DFT results

1. oxygen vacancy near the a-Al<sub>2</sub>O<sub>3</sub>/a-InGaZn<sub>4</sub>O<sub>7</sub> interface, distance to interface 2 = 2.6 Å, in a-InGaZn<sub>4</sub>O<sub>7</sub>, In coordination number 3: HISS (remark: one site in one model; the glass itself may hold the carrier; not converged with the cell's size; a lower structure may be missing; the same calculation in HSE06 missed its lab check) ε(+2/0) − E<sub>VBM</sub>, a-InGaZn<sub>4</sub>O<sub>7</sub> 3.05 eV
2. Zn vacancy with added 2 H near the interface of amorphous HfO<sub>2</sub> on amorphous InGaZn<sub>4</sub>O<sub>7</sub>, a-InGaZn<sub>4</sub>O<sub>7</sub> side of interface 1, d = 2.2 Å: HISS (remark: one site in one model; the passivant doesn't stay bonded at the defect; the defect moves or rebonds away from this site; includes a wider rearrangement of the stack; the same calculation in HSE06 missed its lab check) ε(+4/+3) − E<sub>VBM</sub>, a-InGaZn<sub>4</sub>O<sub>7</sub> 1.00 eV, ε(+3/0) − E<sub>VBM</sub>, a-InGaZn<sub>4</sub>O<sub>7</sub> 1.99 eV